Simulation summary

Calculations on the cubic AlAs(100)/c-BN(100) interface, coincidence cell 2 with r²SCAN+rVV10 yield a separation work of 2.74 J m-2, a minimum distance across the interface d_min of 1.81 Å and a dipole-induced potential shift at the interface of -1.32 eV.

Calculations on the hexagonal WC(11-20)/tetragonal Mo5Si3(101) interface with r²SCAN+rVV10 yield a separation work of 5.40 J m-2, a minimum distance across the interface d_min of 1.94 Å and a ΔΦ (film relative to the substrate) of 0.447 eV.

With r²SCAN+rVV10, we obtain for the cubic SrTiO3(110)/cubic Y2O3(110) interface a separation work of 1.32 J m-2, a minimum distance across the interface d_min of 2.18 Å and a dipole-induced potential shift at the interface of 1.88 eV.

Calculations on the ZnxCd1−xTe (x = 0.3125)/MgTe heterojunction, coherently strained to (001)-oriented Zn0.375Cd0.625Te with HSE06 + SOC yield a CBM of the second layer relative to the first layer of 0.877 eV, a VBM of the first layer relative to the second layer of 0.740 eV, a calculated band gap of the first layer of 1.40 eV and a calculated band gap of the second layer of 3.02 eV.

Calculations on Pnnm PtGe2(010) on Fm-3m KBr(100) with r²SCAN+rVV10 with HSE06 band edges (remark: this method failed a lab check: a barrier's change between two metals on one substrate) yield an electron barrier height of 2.70 eV and a hole barrier height of 2.82 eV.

Calculations on a cubic LuS(100) contact to cubic NaCl(100), coincidence cell 2 with r²SCAN+rVV10 with HSE06 band edges (remark: this method failed a lab check: a barrier's change between two metals on one substrate) yield an electron barrier height of 0.770 eV and a hole barrier height of 5.92 eV.

With r²SCAN+rVV10 with HSE06 band edges, we obtain for a hexagonal Ru(10-11) contact to tetragonal HfO2(001), coincidence cell 2 (remark: this method failed a lab check: a barrier's change between two metals on one substrate) an electron barrier height of 2.10 eV and a hole barrier height of 4.21 eV.

With HSE06 + SOC, we obtain for the GaAs1−xPx (x = 0.1875)/AlP heterojunction, coherently strained to (110)-oriented AlP a CBM of the second layer relative to the first layer of -0.433 eV, a VBM of the first layer relative to the second layer of 1.25 eV, a calculated band gap of the first layer of 1.43 eV and a calculated band gap of the second layer of 2.25 eV.